Compound & Space group & Case & Functional & Strain normal to the (0001) plane [%] \\
\hline
LaTiTaO6 & P-31c & +1% biaxial strain in the (0001) plane & DFT-r2SCAN & -1.124 \\